Computed values

[DFT (r2SCAN)] tetragonal silica [P4₁2₁2, tetragonal], cleavage along the (101) plane, α-cristobalite structure, cut between atomic planes 0.43 Å apart, with O outermost on both sides: traction at a rigid opening displacement of 1.4 Å = 15.7 GPa, traction at a rigid opening displacement of 1.9 Å = 4.92 GPa, traction at a rigid opening displacement of 2.6 Å = 1.31 GPa, traction at a rigid opening displacement of 3.6 Å = 0.21 GPa
[DFT (r2SCAN)] orthorhombic titanium disilicide [Cmcm, orthorhombic], cleavage along the (001) plane, C49 phase in the a < c < b setting, cut between layers 1.78 Å apart, mixed Ti/Si termination on both surfaces: traction at a rigid opening displacement of 0.15 Å = 17.8 GPa, traction at a rigid opening displacement of 0.3 Å = 28.8 GPa, traction at a rigid opening displacement of 0.45 Å = 34.3 GPa, traction at a rigid opening displacement of 0.55 Å = 35.4 GPa, traction at a rigid opening displacement of 0.6 Å = 35.1 GPa, traction at a rigid opening displacement of 0.8 Å = 27.8 GPa